Crystal	Space group	Case	Method	Remark	Result
MgTiAg₄	Cmmm	-	HSE12	-	N(E) within ~0.2 eV of EF 0.282 states/eV per atom
Sc₃Ga	Pm-3m	-	TPSS	doubtful: it includes the strain energy of another functional's geometry	ΔEf -0.33 eV per atom
CuFeCl3I	P1	-	HSE06	not the ground state	conduction-band effective mass 1.74 m0
Co₂Sb₃	R-3c	-	PET-OMat-S (machine-learned potential)	-	ΔEf -0.11 eV per atom
In₇Bi₃As₂Sb₂	R3m	-	WC	-	calculated band gap 0.00 eV
Nb5Mn4Ni	P4/mmm	-	r2SCAN	-	calculated band gap 0.00 eV
MoIrNi	P21/m	-	r2SCAN	-	lattice parameter along the a axis 4.611 angstrom; b 4.312 angstrom; unit-cell parameter c 4.646 angstrom; theoretical density 14.34 g/cm3; average nearest-neighbor distance 2.585 angstrom; lattice angle β of the conventional cell 119.6 degrees
Ca₂ZrSnS₆	P2₁/c	+0.8% (001) biaxial strain	HSE06@PBE	-	calculated Eg^dir 1.498 eV